Simulation summary

At the r2SCAN+U level, CoRh3O6 (I41/amd) (remark: the magnetic order is undecided) shows a maximum magnetic moment on an individual atom of 2.48 μ_B, a saturation magnetic polarisation J_s of 0.00 T, an absolute DOS spin polarization at E_F of 0.00 % and an energy change from FM to the most stable non-FM ordering of -3 meV per magnetic atom. At the r2SCAN+rVV10 level, TiNb4Te8 (P63/mmc) (remark: the magnetic order is undecided) shows a maximum magnetic moment on an individual atom of 0.84 μ_B, a saturation magnetic polarisation J_s of 0.00 T and an absolute DOS spin polarization at E_F of 0.00 %. At the r2SCAN meta-GGA level, Ti3Cr3GaGe2 (P-6) shows a maximum magnetic moment on an individual atom of 2.43 μ_B, a saturation magnetic polarisation J_s of 0.42 T, an absolute DOS spin polarization at E_F of 6 % and an energy change from FM to the most stable non-FM ordering of 119 meV per magnetic atom. At the r2SCAN+U level, rutile CrO2 (P4_2/mnm) shows a maximum magnetic moment on an individual atom of 1.91 μ_B, a saturation magnetic polarisation J_s of 0.82 T, an absolute DOS spin polarization at E_F of 100 % and an energy change from FM to the most stable non-FM ordering of 167 meV per magnetic atom. When it is measured, the saturation magnetisation is 0.628 T (approximate, magnetic recording material). At the r2SCAN meta-GGA level, Hf3Cr2GaN (Fd-3m) shows a maximum magnetic moment on an individual atom of 3.00 μ_B, a saturation magnetic polarisation J_s of 0.00 T, an absolute DOS spin polarization at E_F of 0.00 % and an energy change from FM to the most stable non-FM ordering of -148 meV per magnetic atom. According to r2SCAN meta-GGA, BaVC (P4/nmm) has a maximum magnetic moment on an individual atom of 0.09 μ_B, a saturation magnetic polarisation J_s of 0.01 T and an absolute DOS spin polarization at E_F of 11 %. According to r2SCAN+rVV10, CoPt2IrTe6 (P-1) (remark: the magnetic order is undecided) has a maximum magnetic moment on an individual atom of 1.34 μ_B, a saturation magnetic polarisation J_s of 0.07 T, an absolute DOS spin polarization at E_F of 21 % and an energy change from FM to the most stable non-FM ordering of 2 meV per magnetic atom. According to r2SCAN meta-GGA, FeAl2Ge (P2_1/c) has a maximum magnetic moment on an individual atom of 0.42 μ_B, a saturation magnetic polarisation J_s of 0.00 T and an energy change from FM to the most stable non-FM ordering of -2.6 meV per magnetic atom. At the r2SCAN meta-GGA level, Nb2Cr4C3 (P-3m1) shows a maximum magnetic moment on an individual atom of 1.63 μ_B, a saturation magnetic polarisation J_s of 0.00 T, an absolute DOS spin polarization at E_F of 0.00 % and an energy change from FM to the most stable non-FM ordering of -71 meV per magnetic atom. At the r2SCAN meta-GGA level, Cu2RuO3 (P-1) (remark: the magnetic order is undecided) shows a maximum magnetic moment on an individual atom of 0.67 μ_B, a saturation magnetic polarisation J_s of 0.17 T, an absolute DOS spin polarization at E_F of 99 % and an energy change from FM to the most stable non-FM ordering of 2 meV per magnetic atom. According to r2SCAN+U, Mg5V3O8 (Cmcm) has a maximum magnetic moment on an individual atom of 2.18 μ_B, a saturation magnetic polarisation J_s of 0.00 T and an energy change from FM to the most stable non-FM ordering of -226 meV per magnetic atom. According to r2SCAN+U+rVV10, BiNi2TiO6 (R3) has a maximum magnetic moment on an individual atom of 1.68 μ_B, a saturation magnetic polarisation J_s of 0.00 T and an energy change from FM to the most stable non-FM ordering of -33 meV per magnetic atom. At the r2SCAN meta-GGA level, Ba3BiO6 (P21/c) (remark: the magnetic order is undecided) shows a maximum magnetic moment on an individual atom of 0.22 μ_B, a saturation magnetic polarisation J_s of 0.06 T, an absolute DOS spin polarization at E_F of 100 % and an energy change from FM to the most stable non-FM ordering of 3 meV per magnetic atom. At the r2SCANh level, MnZrO3 (R3c) shows a maximum magnetic moment on an individual atom of 4.15 μ_B, a saturation magnetic polarisation J_s of 0.00 T and an energy change from FM to the most stable non-FM ordering of -34 meV per magnetic atom. At the r2SCAN+U+rVV10 level, FeNbO2F4 (P1) shows a maximum magnetic moment on an individual atom of 4.01 μ_B, a saturation magnetic polarisation J_s of 0.00 T and an energy change from FM to the most stable non-FM ordering of -11 meV per magnetic atom. According to r2SCAN+U, LaYFeVO6 (P2_1) has a maximum magnetic moment on an individual atom of 3.93 μ_B, a saturation magnetic polarisation J_s of 0.30 T and an energy change from FM to the most stable non-FM ordering of -58 meV per magnetic atom. At the r2SCAN meta-GGA level, CuGaO3 (R3c) shows a maximum magnetic moment on an individual atom of 0.90 μ_B, a saturation magnetic polarisation J_s of 0.00 T and an energy change from FM to the most stable non-FM ordering of -113 meV per magnetic atom. At the r2SCAN meta-GGA level, V4Mn (I4/m) (remark: the magnetic order is undecided) shows a maximum magnetic moment on an individual atom of 0.54 μ_B, a saturation magnetic polarisation J_s of 0.15 T, an absolute DOS spin polarization at E_F of 24 % and an energy change from FM to the most stable non-FM ordering of -1 meV per magnetic atom. According to r2SCAN+rVV10, LuMgTiH7 (P3m1) has a maximum magnetic moment on an individual atom of 0.59 μ_B, a saturation magnetic polarisation J_s of 0.00 T, an absolute DOS spin polarization at E_F of 0.00 % and an energy change from FM to the most stable non-FM ordering of -55 meV per magnetic atom. At the r2SCAN meta-GGA level, BeV3N4 (P63mc) (remark: the magnetic order is undecided) shows a maximum magnetic moment on an individual atom of 0.44 μ_B, a saturation magnetic polarisation J_s of 0.13 T, an absolute DOS spin polarization at E_F of 52 % and an energy change from FM to the most stable non-FM ordering of 0.0 meV per magnetic atom. According to r2SCAN+U, Cu2As2O7 (C2/m) has a maximum magnetic moment on an individual atom of 0.74 μ_B, a saturation magnetic polarisation J_s of 0.00 T and an energy change from FM to the most stable non-FM ordering of -13 meV per magnetic atom. According to r2SCAN meta-GGA, PtIr2O6 (Pmn2_1) (remark: the magnetic order is undecided) has a maximum magnetic moment on an individual atom of 0.25 μ_B, a saturation magnetic polarisation J_s of 0.04 T, an absolute DOS spin polarization at E_F of 3 % and an energy change from FM to the most stable non-FM ordering of -2 meV per magnetic atom. At the r2SCAN+U level, ZnMnO2 (R-3m) shows a maximum magnetic moment on an individual atom of 4.24 μ_B, a saturation magnetic polarisation J_s of 0.00 T and an energy change from FM to the most stable non-FM ordering of -36 meV per magnetic atom. According to r2SCAN meta-GGA, CrTi2N3 (Immm) (remark: the magnetic order is undecided) has a maximum magnetic moment on an individual atom of 2.23 μ_B, a saturation magnetic polarisation J_s of 0.42 T, an absolute DOS spin polarization at E_F of 16 % and an energy change from FM to the most stable non-FM ordering of 3 meV per magnetic atom. According to DFT (PBEsol), Y6Co13Cu5 (R-3m) (remark: the magnetic order is undecided) has a maximum magnetic moment on an individual atom of 1.17 μ_B, a saturation magnetic polarisation J_s of 0.43 T, an absolute DOS spin polarization at E_F of 47 % and an energy change from FM to the most stable non-FM ordering of 4 meV per magnetic atom. At the r2SCAN+rVV10 level, Ag2CuPO4 (P-1) (remark: the magnetic order is undecided) shows a maximum magnetic moment on an individual atom of 0.62 μ_B, a saturation magnetic polarisation J_s of 0.10 T, an absolute DOS spin polarization at E_F of 83 % and an energy change from FM to the most stable non-FM ordering of 0.0 meV per magnetic atom. At the r2SCAN+rVV10 level, Mn2Te2Se (P-3m1) shows a maximum magnetic moment on an individual atom of 4.35 μ_B, an absolute DOS spin polarization at E_F of 64 % and an energy change from FM to the most stable non-FM ordering of -78 meV per magnetic atom. According to r2SCAN meta-GGA, ErFeZn2 (Cmm2) (remark: 4f moments left out) has a maximum magnetic moment on an individual atom of 2.92 μ_B, a saturation magnetic polarisation J_s of 0.45 T and an absolute DOS spin polarization at E_F of 17 %. At the r2SCAN+U level, La2TbTiO6 (Cmc2_1) (remark: 4f moments left out; the magnetic order is undecided) shows a maximum magnetic moment on an individual atom of 0.58 μ_B, a saturation magnetic polarisation J_s of 0.08 T and an energy change from FM to the most stable non-FM ordering of 0.0 meV per magnetic atom. At the r2SCAN meta-GGA level, ordered FeGa0.5Al0.5 (Pmmm) shows a maximum magnetic moment on an individual atom of 2.57 μ_B, a saturation magnetic polarisation J_s of 0.00 T, an absolute DOS spin polarization at E_F of 0.00 % and an energy change from FM to the most stable non-FM ordering of -31 meV per magnetic atom. At the r2SCAN meta-GGA level, TaV2Al (Fm-3m) shows a maximum magnetic moment on an individual atom of 2.08 μ_B, a saturation magnetic polarisation J_s of 0.00 T and an energy change from FM to the most stable non-FM ordering of -378.6 meV per magnetic atom. According to r2SCAN+U, Cu2ZnMn(AsO4)2 (P-1) has a maximum magnetic moment on an individual atom of 4.17 μ_B, a saturation magnetic polarisation J_s of 0.00 T and an energy change from FM to the most stable non-FM ordering of -2 meV per magnetic atom.